Simulation summary

- amorphous Ga-Zn mixed oxide with a molar Ga-to-Zn ratio of 2:1, Ga atom (bonded to 4 O at 1.83 to 1.90 Å) (the 2nd highest in coupling of 3 such), pristine structure from quench run 6: r2SCAN (remark: such values missed their lab check; a learned potential made the glass) quadrupole coupling C_Q of ⁷¹Ga 12.4 MHz, field-gradient asymmetry η 0.68
- amorphous In-Ga-Zn oxide (In:Ga:Zn = 1:4:1), Ga atom (bonded to 5 O; 3.79 Å from the defect) at an O vacancy (charge 0; the missing O was bonded to 3 In and 1 Ga; nearest metals Ga at 1.6 Å, In at 1.8 Å, In at 2.6 Å, In at 2.7 Å and Ga at 3.2 Å): r2SCAN (remark: such values missed their lab check; a learned potential made the glass) quadrupole coupling C_Q of ⁷¹Ga -12.3 MHz, field-gradient asymmetry η 0.75
- amorphous In-Ga oxide (In:Ga = 1:2), Ga atom (bonded to 5 O at 1.90 to 2.00 Å), defect-free, quenched sample 3: HSE06 on r²SCAN geometries (remark: such values missed their lab check; a learned potential made the glass) quadrupole coupling C_Q of ⁷¹Ga 13.8 MHz
- amorphous Ga-Zn mixed oxide with a molar Ga-to-Zn ratio of 5:1, Ga atom (bonded to 4 O; 3.81 Å from the defect) at interstitial H (charge -1; as H on metal; nearest metals Zn at 1.7 Å, Ga at 1.7 Å, Zn at 2.8 Å, Ga at 3.1 Å and Ga at 3.1 Å): HSE06 on r²SCAN geometries (remark: such values missed their lab check; a learned potential made the glass; usually not the lowest form at this charge) quadrupole coupling C_Q of ⁷¹Ga -18.2 MHz
- amorphous indium gallium zinc oxide with an atomic ratio of In:Ga:Zn = 2:1:2, Ga atom (bonded to 5 O at 1.90 to 2.04 Å), pristine structure from quench run 7: r2SCAN (remark: such values missed their lab check; a learned potential made the glass) quadrupole coupling C_Q of ⁷¹Ga 16.7 MHz, field-gradient asymmetry η 0.67
- amorphous In-Ga mixed oxide with a molar In-to-Ga ratio of 1:5, Ga atom (bonded to 4 O at 1.82 to 1.90 Å), pristine structure from quench run 3: HSE06 on r²SCAN geometries (remark: such values missed their lab check; a learned potential made the glass) quadrupole coupling C_Q of ⁷¹Ga 11.0 MHz
- amorphous Ga-Zn mixed oxide with a molar Ga-to-Zn ratio of 1:1, Ga atom (with a share of the trapped electrons; neighbours O at 1.88, 1.91 and 1.92 Å; nearest metal Ga at 2.54 Å; 1.66 Å from the defect) at an O vacancy (charge 0; the missing O was bonded to 2 Ga and 1 Zn; nearest metals Ga at 1.5 Å, Ga at 1.7 Å, Zn at 2.5 Å, Ga at 3.5 Å and Ga at 3.8 Å): r2SCAN (remark: such values missed their lab check; a learned potential made the glass) quadrupole coupling C_Q of ⁷¹Ga -14.4 MHz, field-gradient asymmetry η 0.80
- amorphous indium gallium zinc oxide with an atomic ratio of In:Ga:Zn = 3:1:1, Ga atom (bonded to 5 O; 3.46 Å from the defect) at interstitial H (charge -1; as H on metal; nearest metals In at 1.8 Å, In at 2.0 Å, Ga at 3.2 Å, Zn at 3.3 Å and Ga at 3.5 Å): LAK on r²SCAN geometries (remark: such values missed their lab check; a learned potential made the glass; usually not the lowest form at this charge; the sign means little, as η is near 1) quadrupole coupling C_Q of ⁷¹Ga -13.5 MHz
- am-Ga₂O₃, Ga atom (bonded to 4 O at 1.83 to 1.90 Å), pristine structure from quench run 8: r2SCAN (remark: such values missed their lab check; a learned potential made the glass) quadrupole coupling C_Q of ⁷¹Ga 12.3 MHz, field-gradient asymmetry η 0.07
- amorphous indium gallium zinc oxide with an atomic ratio of In:Ga:Zn = 1:2:1, Ga atom (bonded to 4 O and 1 H; to 4 O without the defect; 1.75 Å from the defect) at an O vacancy with one H 3.9 Å away (charge -1; as H on metal; the missing O was bonded to 1 In, 2 Ga and 1 Zn; the metals nearest to the vacant site are Ga at 1.8 Å, In at 2.0 Å, In at 2.2 Å, Zn at 2.5 Å and In at 3.2 Å): HSE06 on r²SCAN geometries (remark: such values missed their lab check; a learned potential made the glass; the structure isn't a minimum in HSE06; metals trap two of the electrons, and in HSE06 such forms are almost never as stable as charge +1) quadrupole coupling C_Q of ⁷¹Ga 11.7 MHz
- amorphous In-Ga mixed oxide with a molar In-to-Ga ratio of 2:1, Ga atom (bonded to 4 O; 3.44 Å from the defect) at an O vacancy with one H 2.6 Å away (charge -1; as H on metal; the missing O was bonded to 2 In and 1 Ga; the metals nearest to the vacant site are In at 1.4 Å, In at 1.9 Å, Ga at 2.2 Å, In at 3.4 Å and In at 3.4 Å): r2SCAN (remark: such values missed their lab check; a learned potential made the glass; metals trap two of the electrons, and in HSE06 such forms are almost never as stable as charge +1) quadrupole coupling C_Q of ⁷¹Ga -13.9 MHz, field-gradient asymmetry η 0.65
- amorphous In-Ga mixed oxide with a molar In-to-Ga ratio of 3:1, Ga atom (neighbours O at 1.90, 1.98, 1.99, 2.03, 2.05 and 2.11 Å; nearest metal In at 3.04 Å; 2.22 Å from the defect) at interstitial H (charge +1; as a hydroxyl; nearest metals Ga at 2.2 Å, In at 2.6 Å, In at 3.0 Å, Ga at 3.1 Å and In at 3.2 Å): LAK on r²SCAN geometries (remark: such values missed their lab check; a learned potential made the glass) quadrupole coupling C_Q of ⁷¹Ga -16.0 MHz, field-gradient asymmetry η 0.79
- amorphous In-Ga-Zn oxide (In:Ga:Zn = 4:1:1), Ga atom (with a share of the trapped electrons; neighbours O at 1.85, 1.86 and 1.94 Å; nearest metal In at 2.70 Å; 1.84 Å from the defect) at an O vacancy holding one H (charge -1; as H on metal; the missing O was bonded to 2 In, 1 Ga and 1 Zn; nearest metals In at 1.7 Å, Ga at 1.8 Å, Zn at 2.3 Å, In at 2.5 Å and Zn at 3.8 Å): r2SCAN (remark: such values missed their lab check; a learned potential made the glass; metals trap two of the electrons, and in HSE06 such forms are almost never as stable as charge +1) quadrupole coupling C_Q of ⁷¹Ga 18.2 MHz, field-gradient asymmetry η 0.39
- amorphous indium gallium zinc oxide with an atomic ratio of In:Ga:Zn = 1:3:6, Ga atom (bonded to 4 O; 3.97 Å from the defect) at an O vacancy with one H 2.9 Å away (charge -1; as H on metal; the missing O was bonded to 1 Ga and 2 Zn; the metals nearest to the vacant site are Ga at 1.5 Å, Zn at 1.7 Å, Zn at 1.8 Å, Zn at 2.7 Å and Ga at 3.3 Å): r2SCAN (remark: such values missed their lab check; a learned potential made the glass; metals trap two of the electrons, and in HSE06 such forms are almost never as stable as charge +1) quadrupole coupling C_Q of ⁷¹Ga -16.8 MHz, field-gradient asymmetry η 0.69
- amorphous indium gallium zinc oxide with an atomic ratio of In:Ga:Zn = 3:2:1, Ga atom (bonded to 5 O at 1.86 to 2.20 Å), pristine structure from quench run 8: HSE06 on r²SCAN geometries (remark: such values missed their lab check; a learned potential made the glass; the sign means little, as η is near 1) quadrupole coupling C_Q of ⁷¹Ga -3.3 MHz
- amorphous Ga-Zn mixed oxide with a molar Ga-to-Zn ratio of 1:5, Ga atom (bonded to 4 O; 3.18 Å from the defect) at an O vacancy holding one H (charge +1; as H on metal; the missing O was bonded to 1 Ga and 3 Zn; nearest metals Ga at 1.8 Å, Zn at 2.1 Å, Zn at 2.6 Å, Zn at 2.8 Å and Ga at 3.2 Å): HSE06 on r²SCAN geometries (remark: such values missed their lab check; a learned potential made the glass) quadrupole coupling C_Q of ⁷¹Ga 19.9 MHz